First-principles data

Y4ZrN5 in I4/m | r²SCAN | shear modulus 139 GPa | Young's modulus 334 GPa
Ba<sub>4</sub>PdPt<sub>3</sub>Si<sub>4</sub> in R3, rhombohedral | PBEsol | shear modulus 28 GPa | Young's modulus 76 GPa
MnNb<sub>17</sub>O<sub>18</sub> in Pmmm, orthorhombic | r²SCAN | shear modulus 146 GPa | Young's modulus 365 GPa
Pt<sub>3</sub>Cu<sub>4</sub>Be<sub>16</sub>Ge in I-42m, tetragonal | r²SCAN | shear modulus 127 GPa | Young's modulus 302 GPa
ScGe2 in Cmcm | r2SCAN+rVV10 | shear modulus 63 GPa | Young's modulus 153 GPa
CuHgBe<sub>2</sub>AlTe<sub>5</sub> in C222, orthorhombic | r²SCAN | shear modulus 27 GPa | Young's modulus 70 GPa
Mn<sub>3</sub>V<sub>3</sub>O<sub>8</sub> in P-1, triclinic | r²SCAN | shear modulus 53 GPa | Young's modulus 145 GPa
Ga2Mo3O12 in P21/c | r2SCAN+U | shear modulus 32 GPa | Young's modulus 69 GPa
Ba<sub>8</sub>MgSc<sub>3</sub>Nb<sub>4</sub>O<sub>24</sub> in Pm-3m, cubic | r²SCAN | shear modulus 92 GPa | Young's modulus 230 GPa
wadeite-type Rb<sub>2</sub>SnSi<sub>3</sub>O<sub>9</sub> | r²SCAN | shear modulus 50 GPa | Young's modulus 124 GPa
Ag₅CuB₁₀O₁₈ in P2₁ | r²SCAN | shear modulus 54 GPa | Young's modulus 135 GPa
NbOsIrZn in F-43m | r²SCAN | shear modulus 120 GPa | Young's modulus 312 GPa
LiMgOF in P4/mmm | r²SCAN | shear modulus 78 GPa | Young's modulus 187 GPa
ordered AlSb<sub>0.25</sub>As<sub>0.75</sub> in P-43m, cubic | r2SCAN+rVV10 | shear modulus 41 GPa | Young's modulus 102 GPa
In<sub>19</sub>As<sub>14</sub>Te<sub>7</sub> in P31m, trigonal | r2SCAN+rVV10 | shear modulus 18 GPa | Young's modulus 47 GPa
Mn<sub>5</sub>Ge<sub>3</sub> in P6<sub>3</sub>/mcm, hexagonal | r²SCAN | shear modulus 61 GPa | Young's modulus 153 GPa
Mg3GaN in Pm-3m | r²SCAN | shear modulus 59 GPa | Young's modulus 143 GPa
Zr<sub>2</sub>NiN in Cmcm, orthorhombic | r²SCAN | shear modulus 68 GPa | Young's modulus 182 GPa
RbHf<sub>4</sub>N<sub>5</sub> in P6<sub>3</sub>mc, hexagonal | r²SCAN | shear modulus 108 GPa | Young's modulus 269 GPa
Ho<sub>2</sub>Rh<sub>12</sub>As<sub>7</sub> in P-3, trigonal | r²SCAN | shear modulus 63 GPa | Young's modulus 170 GPa
Zr(TeO3)2 in P21/c | r²SCAN | shear modulus 24 GPa | Young's modulus 58 GPa
BaSiN<sub>2</sub> in R3, rhombohedral | r²SCAN | shear modulus 54 GPa | Young's modulus 139 GPa
ordered AgGa<sub>0.5</sub>Al<sub>0.5</sub>O<sub>2</sub> in P-3m1, trigonal | r²SCAN | shear modulus 55 GPa | Young's modulus 148 GPa
Ag₂HgSnTe₂Se₂ in C2, #5 | r2SCAN+rVV10 | shear modulus 12 GPa | Young's modulus 33 GPa
NiCuSb2 in P-3m1 | r²SCAN | shear modulus 43 GPa | Young's modulus 114 GPa
Be<sub>2</sub>BPN<sub>4</sub> in Pc, monoclinic | r²SCAN | shear modulus 238 GPa | Young's modulus 552 GPa
ScVGe in P4/nmm, tetragonal | r²SCAN | shear modulus 51 GPa | Young's modulus 135 GPa
Sc<sub>3</sub>Os<sub>2</sub>Si<sub>3</sub> in Cmcm, orthorhombic | r²SCAN | shear modulus 86 GPa | Young's modulus 215 GPa
Mo2Si2Te7 in C2 | r2SCAN+rVV10 | shear modulus 12 GPa | Young's modulus 31 GPa
Ni<sub>3</sub>InAs in P-6m2, hexagonal | r²SCAN | shear modulus 39 GPa | Young's modulus 108 GPa
ordered In<sub>3</sub>AsSe<sub>2.5</sub>S<sub>0.5</sub> in Cm, monoclinic | r2SCAN+rVV10 | shear modulus 20 GPa | Young's modulus 52 GPa
GeO2 in P2/m | r²SCAN | shear modulus 122 GPa | Young's modulus 306 GPa; vs observed: GeO2 (amorphous, glass): Young's modulus 43.3 GPa; GeO2 (rutile structure, P42/mnm): shear modulus 150.8 GPa (298 K, isotropic average)